Calculated properties

formula; system; theory; remark; result
free-standing HfO2 slab (parent phase: polar orthorhombic Pca21, orientation: (101), cation layers: 8); polar axis c, with 1 HCl taken up on each face per 36 Å² cell; r2SCAN on r2SCAN+rVV10 geometries; "not checked against measurements; it may have no barrier to the lower form; sensitive to the arrangement of H; only metastable"; vacuum-level shift on going from the negatively to the positively polarised face -2.31 eV
free-standing ZrO2 slab (parent phase: polar orthorhombic Pca21, orientation: (101), cation layers: 8); polar axis c, bare; HSE06 on r2SCAN+rVV10 geometries; "not checked against measurements; it may have no barrier to the lower form; only metastable"; vacuum-level shift on going from the negatively to the positively polarised face -1.83 eV
free-standing Hf0.5Zr0.5O2 slab (parent phase: polar orthorhombic Pca21, orientation: (101), cation layers: 8); polar axis c, Hf and Zr in alternate planes, 1×2 cell, with 1 × (OH⁻ added on the positive face and H⁺ added on the negative face) per 74 Å² cell; r2SCAN+rVV10; "not checked against measurements; sensitive to the arrangement of H"; "vacuum-level shift on going from the negatively to the positively polarised face -0.70 eV; ionisation energy minus that of the adsorbate-free film (taken from the bulk valence band edge, mean of both sides) -0.13 eV"